Calculated properties

r2SCAN meta-GGA gives BaMn₃Se₄ (P6₅22) a volumetric mass density of 4.64 g/cm³, an energy above the convex hull of competing phases of 38 meV per atom and a cohesive energy per atom of 4.01 eV per atom. HSE06 hybrid DFT gives NaMn3AlO8 (P-1) an E_f of -2.00 eV per atom.